First-principles data

| Crystal | Symmetry | Case | Theory | Remark | Result |
|---|---|---|---|---|---|
| bare Si0.5Ge0.5(100), with buckled dimers (p(2×2)) | - | surface Ge atom (bonded to 2 Si and Ge, and to Hf of the adsorbate; 0.2 Å below the adsorbate-free surface's top heavy atom; one of 2 alike) beside intact adsorbed HfCl4, coverage 0.82 per nm² | HSE06 ΔSCF on r²SCAN+rVV10 geometries | its lab check passed, but had no case like this; one random arrangement of the alloy; a 3p hole stands in for the 3d one | core-level Ge 3d5/2 binding energy (from the vacuum level of the adsorbate-free surface, calibrated to one measured line) 33.52 eV; core-level Ge 3d5/2 binding-energy shift (relative to the substrate's own line) -0.41 eV |
| [Y(C6H6O7)(H2O)5]⁺(aq) | - | square antiprismatic, singlet, ligand bound by 1 alcohol OH and 2 carboxyl O, protonated at carboxyl O and coordinated alcohol O; ligand, in any protonation state: citrate | B3LYP-D4/C-PCM with 12 explicit outer waters | - | mean bond length from Y to the ligand's carboxyl O 2.322 Å; mean bond length from Y to the ligand's alcohol OH 2.372 Å; mean bond length from Y to water 2.426 Å; number of hydrogen bonds donated to the outer waters 11; number of hydrogen bonds accepted from the outer waters 6 |
| HfSiO4 | I41/amd | B on Si's site next to P on Si's site, in its lowest form at each charge | r²SCAN | the pair may not be bound; not checked against measurements | lowest principal value of the elastic dipole (positive if it expands the crystal) (charge -2, Fermi level at the valence band top) -2.7 eV; middle principal value of the elastic dipole (positive if it expands the crystal) (charge -2, Fermi level at the valence band top) -1.8 eV; highest principal value of the elastic dipole (positive if it expands the crystal) (charge -2, Fermi level at the valence band top) 1.9 eV |
| MgZnSe2 | P-4m2 | Sn substitutional on Se (Sn_Se), alloy with an ordered atomic arrangement | r²SCAN+rVV10 | the spin is unsure; this charge state isn't settled | local moment on the Sn atom (charge +3, in its PAW sphere) 0.28 μB; local moment on the Sn atom (charge +1, in its PAW sphere) 0.27 μB; local moment on the Sn atom (charge -1, in its PAW sphere) 0.32 μB |